First-principles data

## trigonal Ba₃Hf₂VO₉ in P3̄m1
SOGGA results
remark: doubtful
density of states within about 0.4 eV of the Fermi energy: 0.222 states/eV per atom

## monoclinic RbSc₅Te₇Se in Cm
SOGGA results
m_h* (harmonic average over directions): 0.225 m_e

## Co5Pt6Cu in Cmmm, (010) surface, 17.1 Å film
DFT (PBEsol) results
mean nearest-neighbour distance: 2.571 Å
geometric slab thickness excluding atomic radii: 15.14 Å
smallest interatomic separation: 2.508 Å

## monoclinic ordered Mg₀.₅Cd₀.₅Se₀.₅Te₀.₅(010) slab in Cc, 4.4 Å thick film
r²SCAN+D3(BJ)-ATM results
specific surface energy: 0.4 J m-2